First-principles data

r2SCAN run on GaAs, Be_Ga-Va_Ga associate, total spin moment of 3 μB in the -1 charge state and 2 μB in the -2 charge state, with a metastable structure in the -1 charge state (remark: the spin is unsure; the pair isn't bound at some charges; this method missed its lab check) finished: double acceptor level (−2/−1) above Ev = 0.19 eV, double acceptor level (−2/−1) below Ec = 0.77 eV
r2SCAN+rVV10 + spin-orbit coupling run on substitutional Se at one S site next to a vacant S site in the same S plane of freestanding single-layer 2H-MoS2 (remark: such values missed their lab check) finished: acceptor level (−1/0) above Ev = 1.51 eV, acceptor level (−1/0) below Ec = 0.22 eV, CTL (0/-1) w.r.t. vacuum = -4.61 eV
r2SCAN run on 4H-SiC, Mg_Si-F_i associate, k configuration on the Si sublattice, M(q = +1) = 2 μ_B, M(q = 0) = 1 μ_B (remark: the spin is unsure; this method missed its lab check) finished: donor level (0/+1) above Ev = 0.24 eV, donor level (0/+1) below Ec = 2.37 eV
r2SCAN with HSE06 band edges run on hafnon (HfSiO4), point defect Bi_Si (remark: spin-orbit coupling matters here, and is left out; may be too deep; a charge may not be stable; the host's gap may be too narrow; this method missed its lab check) finished: double acceptor level (−2/−1) above Ev = 6.33 eV, double acceptor level (−2/−1) below Ec = 0.92 eV, triple acceptor level (−3/−2) above Ev = 6.34 eV, triple acceptor level (−3/−2) below Ec = 0.91 eV